First-principles data

Sn3O4 (Pbam) by mBJ -> median optical excitation energy 5.944 eV
WO3 (R-3c) by PBEsol -> median optical excitation energy 3.412 eV
monoclinic PbCdSnSe3 (#5) by mTASK -> median optical excitation energy 3.653 eV
orthorhombic RbCsAu4AsP (#22) by r²SCAN -> median optical excitation energy 2.756 eV, ΔE_mix vs. I-4m2 RbCsAu4P2 and I-4m2 RbCsAu4As2 0.372 meV per atom